Calculated properties

Within PBEsol, Ti3AlN in Pm-3m is found to have a density of states within about 0.4 eV of the Fermi energy of 0.937 states/eV per atom.

Sb substituting for Sn in Sn2GeSe6 in P-3m1 (1 in 8) was studied in rev-vdW-DF2 (remark: doubtful: the average over energy may be far from the value at the Fermi level itself, and can even change the other way), where its density of states within about 0.4 eV of the Fermi energy equals 0.274 states/eV per atom.